{"formula": "a-InGaZnO₄ (cooling rate 3 K/ps)", "case": "O atom (bonded to 1 Ga and 2 Zn at 1.79 to 1.95 Å), defect-free, melt-quenched sample 5", "xc": "HSE06 on r2SCAN geometries", "remark": "such values missed their lab check; a learned potential made the glass", "¹⁷O QCC (C_Q) [MHz]": 4.93}